Computed values

a-InGaZnO4, O atom (bonded to 2 In, 1 Ga and 1 Zn; 2.91 Å from the defect) at interstitial H (charge -1; as H on metal; nearest metals Ga at 1.6 Å, Ga at 2.1 Å, Zn at 3.3 Å, In at 3.3 Å and Ga at 3.3 Å); r2SCAN meta-GGA (remark: not checked against measurements; a learned potential made the glass; usually not the lowest form at this charge; without the cell's charged background, about 0.2 eV higher per unit of positive charge; with the core hole its sign may differ); initial-state oxygen 1s core-electron binding energy minus its mean value in the film without defects: 0.29 eV; O 1s binding energy shift without final-state effects, relative to the same atom in the absence of the defect: -0.08 eV